Calculated properties

monoclinic BaSrAs4O12 (P2/m) (in the BaSrSb4O12 lattice) was studied in GGA-PBE, where its mean distance to the closest neighbouring atom equals 2.050 Å and its mean distance between the arsenic site and the 6 closest atoms equals 1.963 Å.